Relaxed structures from a DFT study of the reaction O-WCl5* + H2O → O-WCl4(OH)* + HCl (co-reactant's ligand exchange; following O-H* + WCl6 → O-WCl5* + HCl; the grafted W is bonded to one O of the surface) on α-cristobalite SiO2(101) with 4.9 single silanols per nm²

They can include metastable forms, forms that only their symmetry keeps from distorting, and reference structures, such as a clean host or a free molecule. Many lattices were held, and may come from another functional. Learned potentials proposed many of the starting structures, and made any amorphous part.

A slab (4 Cl, 16 H, 65 O, 32 Si and 1 W atoms), relaxed in r2SCAN+rVV10 with the first 40 atoms held:
118
Lattice="12.8567 0 0 -2.0524 12.6918 0 0 0 25" pbc="T T F"
H 7.08 2.814 6
H 3.353 5.987 6
H -0.375 9.16 6
H 8.755 12.333 6
H 1.73 0.184 6.474
H 10.859 3.357 6.474
H 7.132 6.53 6.474
H 3.405 9.703 6.474
O 5.86 1.102 7.332
O 2.133 4.275 7.332
O 11.262 7.448 7.332
O 7.535 10.621 7.332
Si 6.589 2.542 7.355
Si 2.862 5.715 7.355
Si -0.866 8.888 7.355
Si 8.264 12.061 7.355
Si 2.254 0.295 7.843
O 9.267 0.518 7.774
Si 11.383 3.467 7.843
O 5.539 3.691 7.774
Si 7.656 6.64 7.843
O 1.812 6.864 7.774
Si 3.929 9.813 7.843
O 10.941 10.037 7.774
O 0 2.816 7.898
O 9.129 5.989 7.898
O 5.402 9.162 7.898
O 1.675 12.335 7.898
Si 5.232 0.017 8.345
O 2.383 1.84 8.29
Si 1.505 3.19 8.345
O 11.512 5.013 8.29
Si 10.634 6.363 8.345
O 7.785 8.186 8.29
Si 6.907 9.536 8.345
O 4.058 11.358 8.29
O 7.806 2.577 8.414
O 4.078 5.75 8.414
O 0.351 8.923 8.414
O 9.481 12.096 8.414
Si 9.109 1.721 8.85
Si 10.775 11.237 8.849
O 10.41 2.677 8.864
Si 5.379 4.892 8.855
O 6.68 5.849 8.865
Si 1.65 8.064 8.851
O 2.952 9.024 8.868
O -0.77 12.184 8.869
O 5.24 0.635 9.842
O 1.533 3.838 9.818
O 10.682 7.015 9.817
O 6.916 10.175 9.829
O 1.454 7.476 10.343
O 10.521 10.663 10.337
O 8.942 1.147 10.351
O 5.202 4.309 10.352
O 0.182 2.099 11.242
O 9.246 5.315 11.198
Si 4.623 0.405 11.314
Si 0.898 3.553 11.268
Si 10.019 6.737 11.255
O 5.51 8.49 11.261
Si 6.295 9.904 11.292
O 1.787 11.675 11.319
O -0.169 4.715 11.619
O 8.987 7.924 11.603
O 3.609 1.599 11.691
O 5.276 11.098 11.68
Si 9.468 1.362 11.869
Si 5.71 4.514 11.88
Si 1.955 7.64 11.874
O -0.325 10.149 11.939
Si 11.059 10.814 11.854
O 10.935 0.736 12.095
O 7.187 3.898 12.099
O 3.435 7.04 12.074
O 9.583 2.924 12.259
Si 8.729 4.291 12.35
O 5.83 6.077 12.26
O 2.058 9.209 12.276
Si 1.182 10.557 12.308
O -1.621 12.362 12.278
O 5.815 0.413 12.41
Si 12.487 1.073 12.379
O 2.078 3.631 12.366
O 11.182 6.749 12.38
Si 4.968 7.438 12.378
O 7.476 9.925 12.392
Si -0.372 5.862 12.747
O 8.416 0.59 12.825
Si 3.378 2.771 12.797
O 4.68 3.731 12.849
O 0.922 6.83 12.817
Si 8.774 9.036 12.764
O 10.058 10.022 12.843
Si 5.106 12.276 12.766
O -0.159 1.758 13.838
O 8.939 5.004 13.803
O 1.242 11.171 13.827
O 5.09 8.095 13.854
H 0.72 1.661 14.235
O 2.966 2.17 14.24
H 9.837 4.949 14.165
O -0.739 5.177 14.178
H 5.977 8.21 14.22
O 8.437 8.311 14.176
O 4.93 11.571 14.238
H 8.716 7.393 14.283
H -0.325 4.332 14.389
H 3.569 1.61 14.754
H 3.869 10.399 14.797
H 4.66 12.186 14.941
O 3.079 10.077 15.323
Cl 0.195 8.911 15.373
W 1.44 10.798 15.654
Cl 4.749 0.164 15.991
Cl -0.393 12.174 16.004
Cl 1.574 10.346 17.893

A slab (4 Cl, 16 H, 65 O, 32 Si and 1 W atoms), relaxed in r2SCAN+rVV10 with the first 40 atoms held:
118
Lattice="12.8567 0 0 -2.0524 12.6918 0 0 0 25" pbc="T T F"
H 7.08 2.814 6
H 3.353 5.987 6
H -0.375 9.16 6
H 8.755 12.333 6
H 1.73 0.184 6.474
H 10.859 3.357 6.474
H 7.132 6.53 6.474
H 3.405 9.703 6.474
O 5.86 1.102 7.332
O 2.133 4.275 7.332
O 11.262 7.448 7.332
O 7.535 10.621 7.332
Si 6.589 2.542 7.355
Si 2.862 5.715 7.355
Si -0.866 8.888 7.355
Si 8.264 12.061 7.355
Si 2.254 0.295 7.843
O 9.267 0.518 7.774
Si 11.383 3.467 7.843
O 5.539 3.691 7.774
Si 7.656 6.64 7.843
O 1.812 6.864 7.774
Si 3.929 9.813 7.843
O 10.941 10.037 7.774
O 0 2.816 7.898
O 9.129 5.989 7.898
O 5.402 9.162 7.898
O 1.675 12.335 7.898
Si 5.232 0.017 8.345
O 2.383 1.84 8.29
Si 1.505 3.19 8.345
O 11.512 5.013 8.29
Si 10.634 6.363 8.345
O 7.785 8.186 8.29
Si 6.907 9.536 8.345
O 4.058 11.358 8.29
O 7.806 2.577 8.414
O 4.078 5.75 8.414
O 0.351 8.923 8.414
O 9.481 12.096 8.414
Si 9.111 1.722 8.846
Si 1.647 8.064 8.846
Si 10.777 11.239 8.846
O 10.409 2.679 8.864
Si 5.377 4.891 8.856
O 6.68 5.848 8.865
O 2.952 9.021 8.87
O -0.769 12.186 8.868
O 5.256 0.632 9.843
O 1.55 3.853 9.809
O 10.665 7.013 9.821
O 6.914 10.144 9.845
O 8.96 1.129 10.341
O 1.418 7.474 10.331
O 10.539 10.665 10.334
O 5.19 4.308 10.352
O 0.228 2.087 11.207
O 9.258 5.33 11.239
Si 4.673 0.378 11.324
Si 0.93 3.544 11.261
Si 10.039 6.746 11.283
O 5.543 8.465 11.338
Si 6.344 9.869 11.331
O 1.88 11.625 11.329
O -0.147 4.685 11.633
O 3.633 1.541 11.723
O 9.027 7.94 11.665
O 5.321 11.067 11.729
Si 9.523 1.363 11.843
Si 1.963 7.593 11.845
Si -1.735 10.823 11.832
Si 5.729 4.478 11.874
O -0.267 10.141 11.889
O 7.205 3.846 12.033
O 3.442 6.969 11.967
O 10.988 0.727 12.06
O 9.631 2.925 12.212
O -1.544 12.372 12.25
Si 12.539 1.067 12.35
O 2.119 3.607 12.35
Si 8.733 4.265 12.347
O 5.845 6.036 12.287
O 2.101 9.154 12.288
Si 1.237 10.514 12.299
O 5.877 0.401 12.408
O 11.23 6.738 12.375
Si 4.951 7.374 12.386
O 7.534 9.911 12.415
O 8.484 0.598 12.82
Si 3.403 2.738 12.802
Si -0.348 5.834 12.76
O 0.961 6.788 12.819
Si 8.86 9.07 12.822
O 10.136 10.063 12.848
Si 5.179 12.287 12.763
O 4.716 3.679 12.851
O -0.118 1.758 13.809
O 8.836 4.894 13.836
O 1.271 11.117 13.823
O 5.073 7.933 13.902
H 0.768 1.688 14.198
O 2.968 2.157 14.25
H 9.718 5.052 14.197
O -0.697 5.158 14.194
H 4.338 8.391 14.324
O 8.753 8.443 14.302
O 5.051 11.63 14.273
H -0.363 4.269 14.361
H 8.04 7.824 14.488
H 3.562 1.589 14.765
H 4.007 10.639 14.787
H 4.98 12.28 14.988
O 3.247 10.11 15.218
Cl 0.453 8.782 15.393
W 1.57 10.746 15.637
Cl 4.792 0.15 15.957
Cl -0.308 12.017 16.079
Cl 1.826 10.277 17.864

A slab (4 Cl, 16 H, 65 O, 32 Si and 1 W atoms), relaxed in r2SCAN+rVV10 with the first 40 atoms held:
118
Lattice="12.8567 0 0 -2.0524 12.6918 0 0 0 25" pbc="T T F"
H 7.08 2.814 6
H 3.353 5.987 6
H -0.375 9.16 6
H 8.755 12.333 6
H 1.73 0.184 6.474
H 10.859 3.357 6.474
H 7.132 6.53 6.474
H 3.405 9.703 6.474
O 5.86 1.102 7.332
O 2.133 4.275 7.332
O 11.262 7.448 7.332
O 7.535 10.621 7.332
Si 6.589 2.542 7.355
Si 2.862 5.715 7.355
Si -0.866 8.888 7.355
Si 8.264 12.061 7.355
Si 2.254 0.295 7.843
O 9.267 0.518 7.774
Si 11.383 3.467 7.843
O 5.539 3.691 7.774
Si 7.656 6.64 7.843
O 1.812 6.864 7.774
Si 3.929 9.813 7.843
O 10.941 10.037 7.774
O 0 2.816 7.898
O 9.129 5.989 7.898
O 5.402 9.162 7.898
O 1.675 12.335 7.898
Si 5.232 0.017 8.345
O 2.383 1.84 8.29
Si 1.505 3.19 8.345
O 11.512 5.013 8.29
Si 10.634 6.363 8.345
O 7.785 8.186 8.29
Si 6.907 9.536 8.345
O 4.058 11.358 8.29
O 7.806 2.577 8.414
O 4.078 5.75 8.414
O 0.351 8.923 8.414
O 9.481 12.096 8.414
Si 9.11 1.722 8.849
Si 1.646 8.064 8.847
Si 10.776 11.238 8.847
O 10.41 2.678 8.864
Si 5.378 4.893 8.857
O 6.68 5.848 8.866
O 2.953 9.017 8.87
O -0.77 12.186 8.867
O 1.534 3.854 9.808
O 10.663 7.02 9.817
O 6.96 10.133 9.843
O 5.252 0.614 9.858
O 1.403 7.473 10.329
O 10.532 10.668 10.335
O 8.945 1.151 10.35
O 5.19 4.326 10.36
O 0.176 2.107 11.21
O 9.229 5.333 11.21
Si 4.628 0.362 11.328
Si 0.895 3.558 11.253
Si 10.01 6.752 11.263
O 5.496 8.502 11.3
Si 6.322 9.893 11.301
O 1.782 11.639 11.296
O -0.176 4.71 11.611
O 8.986 7.943 11.631
O 5.329 11.136 11.597
O 3.63 1.566 11.717
Si 11.069 10.839 11.85
Si 9.472 1.376 11.866
Si 5.689 4.516 11.892
Si 1.923 7.617 11.851
O 3.401 6.987 11.983
O -0.33 10.148 11.955
O 10.939 0.752 12.099
O 7.17 3.909 12.095
O 9.57 2.937 12.256
O 2.084 3.621 12.339
O 5.785 6.075 12.311
O 2.049 9.179 12.273
Si 1.185 10.538 12.313
O -1.599 12.391 12.255
Si 12.495 1.092 12.363
Si 8.711 4.302 12.355
O 11.183 6.748 12.375
Si 4.908 7.431 12.361
O 7.463 9.902 12.446
O 5.793 0.314 12.463
Si -0.386 5.848 12.748
Si 5.137 12.254 12.743
O 8.422 0.594 12.82
Si 3.368 2.754 12.798
O 0.918 6.806 12.82
Si 8.806 9.053 12.805
O 10.043 10.092 12.839
O 4.669 3.716 12.858
O -0.146 1.795 13.813
O 8.891 5.005 13.813
O 5.01 8.168 13.806
O 1.281 11.176 13.814
H 0.736 1.703 14.209
O 2.914 2.182 14.239
H 9.791 5.009 14.174
O -0.752 5.148 14.17
O 5.039 11.509 14.212
H -0.39 4.27 14.34
H 8.514 7.417 14.296
O 8.678 8.366 14.259
H 5.865 11.094 14.496
H 4.628 7.745 14.58
H 3.488 1.61 14.775
H 3.894 10.671 14.897
Cl 0.32 8.899 15.357
O 3.134 10.231 15.399
W 1.444 10.874 15.663
Cl -0.501 12.122 15.915
Cl 4.613 0.255 16.015
Cl 1.498 10.408 17.903

A slab (4 Cl, 16 H, 65 O, 32 Si and 1 W atoms), relaxed in r2SCAN+rVV10 with the first 40 atoms held:
118
Lattice="12.8567 0 0 -2.0524 12.6918 0 0 0 25" pbc="T T F"
H 7.08 2.814 6
H 3.353 5.987 6
H -0.375 9.16 6
H 8.755 12.333 6
H 1.73 0.184 6.474
H 10.859 3.357 6.474
H 7.132 6.53 6.474
H 3.405 9.703 6.474
O 5.86 1.102 7.332
O 2.133 4.275 7.332
O 11.262 7.448 7.332
O 7.535 10.621 7.332
Si 6.589 2.542 7.355
Si 2.862 5.715 7.355
Si -0.866 8.888 7.355
Si 8.264 12.061 7.355
Si 2.254 0.294 7.843
O 9.266 0.518 7.774
Si 11.383 3.467 7.843
O 5.539 3.691 7.774
Si 7.656 6.64 7.843
O 1.812 6.864 7.774
Si 3.929 9.813 7.843
O 10.942 10.037 7.774
O 0 2.816 7.898
O 9.129 5.989 7.898
O 5.402 9.162 7.898
O 1.675 12.335 7.898
Si 5.232 0.017 8.345
O 2.383 1.84 8.29
Si 1.505 3.19 8.345
O 11.512 5.013 8.29
Si 10.634 6.363 8.345
O 7.785 8.186 8.29
Si 6.907 9.536 8.345
O 4.058 11.358 8.29
O 7.806 2.577 8.414
O 4.078 5.75 8.414
O 0.351 8.923 8.414
O 9.48 12.096 8.414
Si 1.646 8.064 8.845
Si 10.774 11.238 8.85
Si 9.109 1.721 8.852
O 10.41 2.677 8.865
Si 5.38 4.895 8.859
O 6.682 5.85 8.864
O 2.953 9.018 8.871
O -0.771 12.185 8.869
O 5.253 0.626 9.846
O 1.539 3.827 9.825
O 10.675 7.019 9.816
O 6.941 10.15 9.834
O 8.937 1.148 10.35
O 1.408 7.464 10.325
O 10.523 10.664 10.337
O 5.204 4.362 10.377
O 0.168 2.094 11.238
O 9.234 5.326 11.197
Si 4.64 0.396 11.32
Si 0.899 3.538 11.274
Si 10.012 6.744 11.255
O 5.494 8.523 11.313
Si 6.304 9.93 11.294
O 1.791 11.67 11.318
O -0.164 4.706 11.622
O 8.986 7.934 11.61
O 5.314 11.161 11.606
O 3.629 1.601 11.678
Si 1.917 7.622 11.847
Si 9.45 1.367 11.872
Si 5.694 4.555 11.914
O -0.322 10.155 11.939
Si 11.06 10.818 11.855
O 3.398 7.011 12.011
O 10.92 0.74 12.093
O 7.172 3.95 12.132
O 9.565 2.934 12.246
O 2.056 9.188 12.25
O 5.787 6.117 12.346
Si 1.191 10.546 12.299
O -1.628 12.366 12.281
O 5.807 0.394 12.438
Si 12.471 1.071 12.377
O 2.067 3.594 12.389
Si 8.726 4.307 12.358
O 11.178 6.742 12.377
Si 4.897 7.462 12.379
O 7.47 9.929 12.41
Si -0.384 5.849 12.749
O 8.4 0.611 12.832
Si 3.387 2.753 12.8
O 0.911 6.82 12.818
Si 8.776 9.043 12.775
O 10.06 10.028 12.844
Si 5.113 12.261 12.778
O 4.662 3.747 12.859
O -0.178 1.758 13.837
O 8.962 5.013 13.809
O 1.272 11.116 13.83
O 4.851 8.162 13.869
O 3.018 2.118 14.243
H 9.864 4.957 14.16
O -0.754 5.163 14.177
O 8.454 8.325 14.192
H 5.698 8.451 14.236
O 4.991 11.443 14.164
H 0.676 1.608 14.266
H 8.718 7.403 14.3
H -0.346 4.315 14.386
H 3.629 1.529 14.706
H 3.604 9.209 14.657
H 4.51 11.853 14.898
O 2.909 9.624 15.234
Cl -0.004 8.852 15.288
W 1.429 10.604 15.627
Cl -0.402 11.979 16.041
Cl 2.75 12.56 16.027
Cl 1.585 10.104 17.858

A slab (4 Cl, 16 H, 65 O, 32 Si and 1 W atoms), relaxed in r2SCAN+rVV10 with the first 40 atoms held:
118
Lattice="12.8567 0 0 -2.0524 12.6918 0 0 0 25" pbc="T T F"
H 7.08 2.814 6
H 3.353 5.987 6
H -0.375 9.16 6
H 8.755 12.333 6
H 1.73 0.184 6.474
H 10.859 3.357 6.474
H 7.132 6.53 6.474
H 3.405 9.703 6.474
O 5.86 1.102 7.332
O 2.133 4.275 7.332
O 11.262 7.448 7.332
O 7.535 10.621 7.332
Si 6.589 2.542 7.355
Si 2.862 5.715 7.355
Si -0.866 8.888 7.355
Si 8.264 12.061 7.355
Si 2.254 0.295 7.843
O 9.267 0.518 7.774
Si 11.383 3.467 7.843
O 5.539 3.691 7.774
Si 7.656 6.64 7.843
O 1.812 6.864 7.774
Si 3.929 9.813 7.843
O 10.941 10.037 7.774
O 0 2.816 7.898
O 9.129 5.989 7.898
O 5.402 9.162 7.898
O 1.675 12.335 7.898
Si 5.232 0.017 8.345
O 2.383 1.84 8.29
Si 1.505 3.19 8.345
O 11.512 5.013 8.29
Si 10.634 6.363 8.345
O 7.785 8.186 8.29
Si 6.907 9.536 8.345
O 4.058 11.358 8.29
O 7.806 2.577 8.414
O 4.078 5.75 8.414
O 0.351 8.923 8.414
O 9.481 12.096 8.414
Si 5.381 4.893 8.85
Si 10.774 11.238 8.848
Si 9.106 1.719 8.85
O 10.409 2.674 8.866
O 6.681 5.852 8.864
Si 1.653 8.063 8.854
O 2.95 9.026 8.866
O -0.771 12.185 8.869
O 5.246 0.629 9.844
O 1.529 3.813 9.833
O 10.67 7.015 9.818
O 6.925 10.202 9.815
O 8.909 1.138 10.344
O 5.215 4.307 10.344
O 1.489 7.461 10.345
O 10.51 10.667 10.334
O 9.271 5.306 11.223
O 5.485 8.51 11.188
Si 4.605 0.423 11.31
O 0.135 2.127 11.284
Si 0.893 3.56 11.293
Si 10.022 6.74 11.266
Si 6.274 9.921 11.257
O 1.73 11.718 11.32
O -0.139 4.757 11.634
O 8.976 7.919 11.616
O 3.626 1.651 11.664
O 5.245 11.106 11.65
Si 9.438 1.332 11.863
Si 5.731 4.539 11.864
Si 1.974 7.669 11.88
O -0.345 10.151 11.935
Si 11.044 10.82 11.851
O 10.904 0.69 12.051
O 7.197 3.91 12.104
O 3.456 7.089 12.138
O 5.86 6.109 12.21
O 2.064 9.251 12.216
O 9.573 2.891 12.256
Si 5.008 7.472 12.348
Si 1.159 10.573 12.304
O -1.635 12.369 12.281
O 5.783 0.415 12.427
Si 12.441 1.062 12.383
O 2.066 3.616 12.406
Si 8.745 4.273 12.365
O 11.191 6.778 12.382
O 7.441 9.929 12.373
O 8.389 0.561 12.828
Si 3.407 2.802 12.793
O 4.682 3.794 12.837
Si -0.356 5.906 12.76
O 0.934 6.878 12.83
Si 8.746 9.053 12.751
O 10.028 10.036 12.833
Si 5.068 12.263 12.763
O 8.963 4.957 13.826
O 5.279 8.169 13.793
O 1.247 11.151 13.826
O -0.261 1.719 13.859
H 6.189 8.122 14.126
H 9.866 4.915 14.177
O -0.735 5.228 14.19
O 8.363 8.359 14.172
O 4.825 11.588 14.244
O 3.107 2.177 14.254
H 4.91 10.624 14.311
H 0.493 1.428 14.388
H 8.806 7.536 14.409
H -0.242 4.449 14.469
H 3.774 1.661 14.716
H 3.556 11.988 15.224
Cl -0.356 9.281 15.364
Cl 2.837 9.195 15.475
W 1.281 10.912 15.691
O 2.71 12.077 15.757
Cl -0.317 12.552 15.986
Cl 1.233 10.559 17.954
